First-principles data

Compound, Symmetry, System, Method, Remark, Result
Ba3SeTe2, P-3m1, in the unit cell of Pb3SeTe2, DFT-HSE06, -, computed band gap 1.65 eV
AgBi4LaS8, R3m, in the unit cell of LaIn4AgS8, PET-OMat-S (machine-learned potential), without LO-TO splitting, highest-frequency Γ mode without LO–TO splitting 357 cm^-1
Zn4S3O, P63mc, -, DFT-HSE06, -, mean atomic volume 17.7 Å^3/atom
MoKCs2Br6, Fm-3m, in the unit cell of Cs2KMoCl6, DFT-r2SCAN, -, net spin moment 0.30 Bohr magnetons per atom
Cs2NaGaF6, Fm-3m, -, B3LYP, -, "computed direct gap E_g,dir 8.402 eV"
MgCd4Te3S2, Cm, -, r²SCAN+D3(BJ), doubtful: it includes the strain energy of another functional's geometry, formation energy from the elements -0.75 eV atom⁻¹
Ag3Cu2Mg3, P-62m, -, AM05, -, computed band gap 0.00 eV
B2Al2N3As, Pmm2, -, DFT (LDA), doubtful: it includes the strain energy of another functional's geometry, formation energy from the elements -0.72 eV atom⁻¹
InGeGaTe3, I4mm, -, DFT-PBEsol, -, mean atomic volume 26.8 Å^3/atom
magnesium selenide, P42/mnm, -, DFT-r2SCAN, -, mean atomic volume 27.3 Å^3/atom
Mg3ZnS4, P-43m, -, DFT-r2SCAN, without LO-TO splitting, highest-frequency Γ mode without LO–TO splitting 345 cm^-1
Y3H3I2ClBr3, Cm, in the unit cell of Ac3H3I2ClBr3, HSE06+D3(BJ), -, computed band gap 4.20 eV
Mn2OSe, Fdd2, -, DFT-PBEsol, doubtful: it relaxed to a cell whose proportions differ from the given one's by over 8%, computed band gap 0.84 eV
Mg2BaAs2, I4/mmm, -, DFT-r2SCAN, -, computed band gap 0.95 eV
InCu4Ca, F-43m, -, PBEsol+D3(BJ), -, N(E) within ~0.2 eV of E_F 0.460 states/eV per atom
InSeS, P21/c, -, PET-OMat-S (machine-learned potential), -, frequency of the lowest Γ-point optical mode (negative values denote imaginary frequencies) 34.63 cm^-1